Calculated properties

Q: What does r2SCAN+rVV10 give for monoclinic Tl2OsBr4F2 (C2/m, No. 12)?
A: The formation energy per atom is -1.06 eV/atom.

Task: estimate the DFT (r2SCAN) result for tetragonal ScNi4P3 (P4/mmm, No. 123).
Answer: reflectance (λ = 450 nm) 47 %, reflectance (λ = 550 nm) 45 %, reflectance (λ = 633 nm) 43 % and reflectance (λ = 650 nm) 44 %

Q: What does DFT (r2SCAN) give for rhombohedral Cs2Mg(SeO3)2 (R-3m, No. 166)?
A: The modulus of the magnesium nuclear quadrupole coupling e²Qq/h is 0.181 MHz, the highest Mg NQR frequency is 0.054 MHz, the selenium electric field gradient (V_zz) is -34.2 ×10²¹ V/m², the Se quadrupolar asymmetry parameter η_Q is 0.00, the oxygen electric field gradient (V_zz) is 13.7 ×10²¹ V/m² and the O quadrupolar asymmetry parameter η_Q is 0.05.

Task: estimate the hybrid DFT (HSE06) result for tetragonal KLaZrO4 (P-421m, No. 113).
Answer: theoretical E_g^dir 5.26 eV and theoretical E_g^SOC 5.22 eV

Task: estimate the DFT (r2SCAN) result for orthorhombic ZrCoZn2 (Pmmn, No. 59).
Answer: zirconium electric field gradient (V_zz) -7.41 ×10²¹ V/m², Zr quadrupolar asymmetry parameter η_Q 0.31, modulus of the zirconium nuclear quadrupole coupling e²Qq/h 31.5 MHz, highest Zr NQR frequency 9.29 MHz, cobalt electric field gradient (V_zz) -3.68 ×10²¹ V/m² and Co quadrupolar asymmetry parameter η_Q 0.97

Task: estimate the DFT (r2SCAN) result for orthorhombic CaLaPt2In4 (Amm2, No. 38).
Answer: mean net atomic charge of Ca from Bader analysis 1.40 e, mean net atomic charge of La from Bader analysis 1.49 e, mean net atomic charge of Pt from Bader analysis -1.58 e and mean net atomic charge of In from Bader analysis 0.07 e

Q: What does r2SCAN+SOC give for orthorhombic CaPdO3 (Cmcm, No. 63)?
A: The spin splitting of the valence band is 0.00 meV, the spin-splitting coefficient α_VB is 0.00 eV Å, the conduction-electron spin splitting is 0.00 meV and the spin-splitting coefficient α for conduction electrons is 0.00 eV Å.

Task: estimate the DFT (r2SCAN) result for Sr2Mg5Ga3 (P-4m2).
Answer: Ga 4s electron count per atom (filled states) 1.4, Ga 4s-band center vs. E_F (occupied states) -6.19 eV, Ga 4p electron count per atom (filled states) 2.9 and Ga 4p-band center vs. E_F (occupied states) -2.22 eV

Q: What does r2SCAN+U give for CuMg30ZnO32 (P4/mmm)?
A: The nearest-neighbour bond length d(Cu–O) is 2.01 angstrom, the nearest-neighbour bond length d(Mg–O) is 2.05 angstrom and the nearest-neighbour bond length d(Zn–O) is 2.11 angstrom.

Task: estimate the r2SCAN+rVV10 result for K3La3ZrS8 (R-3m).
Answer: potassium electric field gradient (V_zz) -1.54 ×10²¹ V/m², K quadrupolar asymmetry parameter η_Q 0.19, modulus of the potassium nuclear quadrupole coupling e²Qq/h 2.25 MHz, highest K NQR frequency 1.13 MHz, lanthanum electric field gradient (V_zz) 8.65 ×10²¹ V/m² and La quadrupolar asymmetry parameter η_Q 0.20

Q: What does DFT (r2SCAN) give for tetragonal Mg3SnSe4 (I-42m, No. 121)?
A: The r2SCAN-calculated gap in the absence of spin-orbit effects is 1.28 eV.

Task: estimate the DFT (r2SCAN) result for monoclinic Hf4Nb2Al3C3 (C2/c, No. 15).
Answer: DOS(E_F) 0.32 per eV per atom